First-principles data

When HfGa2ZnN4 in #121 (temperature: 300) is calculated with Boltzmann equation in PET-MAD, on a structure that the potential relaxed and DFT didn't, the proportion of lattice thermal conductivity due to interband phonon tunnelling at 300 K (Boltzmann transport, machine-learned interatomic potential) is 0.0 %, the 4-phonon scattering normalised by total scattering for heat-transporting modes at 300 K (phonon Boltzmann equation, MLFF) is 3 %, the Λ50 at 300 K (phonon BTE, MLIP) is 177.1 nm, the BTE-calculated a-axis lattice thermal conductivity κL at T = 300 K using a machine learning potential (MLP) is 52.42 W/mK, the phononic thermal conductivity κph parallel to the crystallographic b axis at 300 K from the BTE with a machine learning potential (MLP) is 52.42 W/mK and the phonon thermal conductivity along the c axis at 300 K from the BTE with an ML potential is 48.48 W/mK.
When CuDyPbS3 in #62 (temperature: 300) is calculated with Boltzmann equation in PET-OMat, on a structure that the potential relaxed and DFT didn't, the proportion of lattice thermal conductivity due to interband phonon tunnelling at 300 K (Boltzmann transport, machine-learned interatomic potential) is 34 %, the 4-phonon scattering normalised by total scattering for heat-transporting modes at 300 K (phonon Boltzmann equation, MLFF) is 21 % and the Λ50 at 300 K (phonon BTE, MLIP) is 2.3 nm.
When LiCePO in P4/nmm (temperature: 300) is calculated with Boltzmann equation in PET-OMat, on a structure that the potential relaxed and DFT didn't, the proportion of lattice thermal conductivity due to interband phonon tunnelling at 300 K (Boltzmann transport, machine-learned interatomic potential) is 3 %, the 4-phonon scattering normalised by total scattering for heat-transporting modes at 300 K (phonon Boltzmann equation, MLFF) is 5 % and the Λ50 at 300 K (phonon BTE, MLIP) is 17.0 nm.
We ran Boltzmann equation in PET-MAD, on a structure that the potential relaxed and DFT didn't on NaCdP in F-43m (temperature: 300, grain: 50) and found that its proportion of lattice thermal conductivity due to interband phonon tunnelling at 300 K (Boltzmann transport, machine-learned interatomic potential) is 3 %, its 4-phonon scattering normalised by total scattering for heat-transporting modes at 300 K (phonon Boltzmann equation, MLFF) is 11 %, its Λ50 at 300 K (phonon BTE, MLIP) is 45.6 nm and its average lattice thermal conductivity at 300 K for a grain size of 50 nm (BTE, machine-learning potential) is 1.66 W/mK.
When BaZrN2 in P4/nmm (temperature: 300) is calculated with Boltzmann equation in PET-MAD, on a structure that the potential relaxed and DFT didn't, the proportion of lattice thermal conductivity due to interband phonon tunnelling at 300 K (Boltzmann transport, machine-learned interatomic potential) is 3 %, the 4-phonon scattering normalised by total scattering for heat-transporting modes at 300 K (phonon Boltzmann equation, MLFF) is 15 % and the Λ50 at 300 K (phonon BTE, MLIP) is 11.9 nm.
We ran Boltzmann equation in PET-MAD, on a structure that the potential relaxed and DFT didn't on IrRhS3 in #13 (temperature: 300) and found that its proportion of lattice thermal conductivity due to interband phonon tunnelling at 300 K (Boltzmann transport, machine-learned interatomic potential) is 1 %, its 4-phonon scattering normalised by total scattering for heat-transporting modes at 300 K (phonon Boltzmann equation, MLFF) is 2 % and its Λ50 at 300 K (phonon BTE, MLIP) is 109.4 nm.
We ran Boltzmann equation in PET-MAD, on a structure that the potential relaxed and DFT didn't on WSrO4 in #141 (temperature: 300) and found that its proportion of lattice thermal conductivity due to interband phonon tunnelling at 300 K (Boltzmann transport, machine-learned interatomic potential) is 10 %, its 4-phonon scattering normalised by total scattering for heat-transporting modes at 300 K (phonon Boltzmann equation, MLFF) is 19 % and its Λ50 at 300 K (phonon BTE, MLIP) is 13.7 nm.
We ran Boltzmann equation in PET-MAD, on a structure that the potential relaxed and DFT didn't on LiRhF4 in P21/c (temperature: 300) and found that its proportion of lattice thermal conductivity due to interband phonon tunnelling at 300 K (Boltzmann transport, machine-learned interatomic potential) is 7 %, its 4-phonon scattering normalised by total scattering for heat-transporting modes at 300 K (phonon Boltzmann equation, MLFF) is 10 % and its Λ50 at 300 K (phonon BTE, MLIP) is 12.1 nm.
When HfCdO3 in #62 (temperature: 300) is calculated with Boltzmann equation in PET-MAD, on a structure that the potential relaxed and DFT didn't, the proportion of lattice thermal conductivity due to interband phonon tunnelling at 300 K (Boltzmann transport, machine-learned interatomic potential) is 12 %, the 4-phonon scattering normalised by total scattering for heat-transporting modes at 300 K (phonon Boltzmann equation, MLFF) is 12 % and the Λ50 at 300 K (phonon BTE, MLIP) is 8.9 nm.
When ThNa2P2 in #164 (temperature: 300) is calculated with Boltzmann equation in PET-MAD, on a structure that the potential relaxed and DFT didn't, the proportion of lattice thermal conductivity due to interband phonon tunnelling at 300 K (Boltzmann transport, machine-learned interatomic potential) is 1 %, the 4-phonon scattering normalised by total scattering for heat-transporting modes at 300 K (phonon Boltzmann equation, MLFF) is 5 % and the Λ50 at 300 K (phonon BTE, MLIP) is 66.6 nm.
When CdP4 in #14 (temperature: 300) is calculated with Boltzmann equation in PET-MAD, on a structure that the potential relaxed and DFT didn't, the proportion of lattice thermal conductivity due to interband phonon tunnelling at 300 K (Boltzmann transport, machine-learned interatomic potential) is 12 %, the 4-phonon scattering normalised by total scattering for heat-transporting modes at 300 K (phonon Boltzmann equation, MLFF) is 14 % and the Λ50 at 300 K (phonon BTE, MLIP) is 2.7 nm.
We ran Boltzmann equation in PET-MAD, on a structure that the potential relaxed and DFT didn't on Hf2PtN2Se2 in #12 (temperature: 300) and found that its proportion of lattice thermal conductivity due to interband phonon tunnelling at 300 K (Boltzmann transport, machine-learned interatomic potential) is 1 %, its 4-phonon scattering normalised by total scattering for heat-transporting modes at 300 K (phonon Boltzmann equation, MLFF) is 6 % and its Λ50 at 300 K (phonon BTE, MLIP) is 52.1 nm.
We ran Boltzmann equation in PET-OMat, on a structure that the potential relaxed and DFT didn't on HoLaO2Te in #107 (temperature: 300) and found that its proportion of lattice thermal conductivity due to interband phonon tunnelling at 300 K (Boltzmann transport, machine-learned interatomic potential) is 2 %, its 4-phonon scattering normalised by total scattering for heat-transporting modes at 300 K (phonon Boltzmann equation, MLFF) is 6 % and its Λ50 at 300 K (phonon BTE, MLIP) is 20.0 nm.
We ran Boltzmann equation in PET-MAD, on a structure that the potential relaxed and DFT didn't on P2S in #44 (temperature: 300) and found that its proportion of lattice thermal conductivity due to interband phonon tunnelling at 300 K (Boltzmann transport, machine-learned interatomic potential) is 2 %, its 4-phonon scattering normalised by total scattering for heat-transporting modes at 300 K (phonon Boltzmann equation, MLFF) is 10 % and its Λ50 at 300 K (phonon BTE, MLIP) is 57.0 nm.
When BaCs2P6 in #191 (temperature: 300) is calculated with Boltzmann equation in PET-MAD, on a structure that the potential relaxed and DFT didn't, the proportion of lattice thermal conductivity due to interband phonon tunnelling at 300 K (Boltzmann transport, machine-learned interatomic potential) is 10 %, the 4-phonon scattering normalised by total scattering for heat-transporting modes at 300 K (phonon Boltzmann equation, MLFF) is 28 % and the Λ50 at 300 K (phonon BTE, MLIP) is 9.5 nm.
We ran Boltzmann equation in PET-MAD, on a structure that the potential relaxed and DFT didn't on Zn3Rb2S4 in #21 (temperature: 300) and found that its proportion of lattice thermal conductivity due to interband phonon tunnelling at 300 K (Boltzmann transport, machine-learned interatomic potential) is 12 %, its 4-phonon scattering normalised by total scattering for heat-transporting modes at 300 K (phonon Boltzmann equation, MLFF) is 15 % and its Λ50 at 300 K (phonon BTE, MLIP) is 10.7 nm.
When SnGaNaO4 in #59 (temperature: 300) is calculated with Boltzmann equation in PET-MAD, on a structure that the potential relaxed and DFT didn't, the proportion of lattice thermal conductivity due to interband phonon tunnelling at 300 K (Boltzmann transport, machine-learned interatomic potential) is 9 %, the 4-phonon scattering normalised by total scattering for heat-transporting modes at 300 K (phonon Boltzmann equation, MLFF) is 4 % and the Λ50 at 300 K (phonon BTE, MLIP) is 24.5 nm.
We ran Boltzmann equation in PET-MAD, on a structure that the potential relaxed and DFT didn't on Hg2CdTe2Br2 in I212121 (temperature: 300) and found that its proportion of lattice thermal conductivity due to interband phonon tunnelling at 300 K (Boltzmann transport, machine-learned interatomic potential) is 31 %, its 4-phonon scattering normalised by total scattering for heat-transporting modes at 300 K (phonon Boltzmann equation, MLFF) is 24 % and its Λ50 at 300 K (phonon BTE, MLIP) is 15.1 nm.
When TaCu2LiSe4 in #111 (temperature: 300) is calculated with Boltzmann equation in PET-MAD, on a structure that the potential relaxed and DFT didn't, the proportion of lattice thermal conductivity due to interband phonon tunnelling at 300 K (Boltzmann transport, machine-learned interatomic potential) is 1 %, the 4-phonon scattering normalised by total scattering for heat-transporting modes at 300 K (phonon Boltzmann equation, MLFF) is 18 % and the Λ50 at 300 K (phonon BTE, MLIP) is 72.9 nm.
When InCs3Sb2 in #72 (temperature: 300) is calculated with Boltzmann equation in PET-OMAD, on a structure that the potential relaxed and DFT didn't, the proportion of lattice thermal conductivity due to interband phonon tunnelling at 300 K (Boltzmann transport, machine-learned interatomic potential) is 21 %, the 4-phonon scattering normalised by total scattering for heat-transporting modes at 300 K (phonon Boltzmann equation, MLFF) is 16 % and the Λ50 at 300 K (phonon BTE, MLIP) is 8.6 nm.
When NbLaO4 in #15 (temperature: 300) is calculated with Boltzmann equation in PET-MAD, on a structure that the potential relaxed and DFT didn't, the proportion of lattice thermal conductivity due to interband phonon tunnelling at 300 K (Boltzmann transport, machine-learned interatomic potential) is 13 %, the 4-phonon scattering normalised by total scattering for heat-transporting modes at 300 K (phonon Boltzmann equation, MLFF) is 10 % and the Λ50 at 300 K (phonon BTE, MLIP) is 8.8 nm.
We ran Boltzmann equation in PET-MAD, on a structure that the potential relaxed and DFT didn't on Sn3Cu2Tl2Se8 in #12 (temperature: 300) and found that its proportion of lattice thermal conductivity due to interband phonon tunnelling at 300 K (Boltzmann transport, machine-learned interatomic potential) is 23 %, its 4-phonon scattering normalised by total scattering for heat-transporting modes at 300 K (phonon Boltzmann equation, MLFF) is 11 % and its Λ50 at 300 K (phonon BTE, MLIP) is 4.9 nm.
We ran Boltzmann equation in PET-OMat, on a structure that the potential relaxed and DFT didn't on CoAsS in Pmn21 (temperature: 300) and found that its proportion of lattice thermal conductivity due to interband phonon tunnelling at 300 K (Boltzmann transport, machine-learned interatomic potential) is 0.0 %, its 4-phonon scattering normalised by total scattering for heat-transporting modes at 300 K (phonon Boltzmann equation, MLFF) is 4 % and its Λ50 at 300 K (phonon BTE, MLIP) is 69.7 nm.
We ran Boltzmann equation in PET-MAD, on a structure that the potential relaxed and DFT didn't on LaKSe3 in #59 (temperature: 300) and found that its proportion of lattice thermal conductivity due to interband phonon tunnelling at 300 K (Boltzmann transport, machine-learned interatomic potential) is 18 %, its 4-phonon scattering normalised by total scattering for heat-transporting modes at 300 K (phonon Boltzmann equation, MLFF) is 12 % and its Λ50 at 300 K (phonon BTE, MLIP) is 11.9 nm.